DFT results

[r²SCAN+rVV10] Ba3In4Bi2 in C2/m: calculated band gap with spin-orbit coupling = 0.00 eV
[DFT (r2SCAN)] Nb4AuC2Se in P-6m2: calculated band gap with spin-orbit coupling = 0.00 eV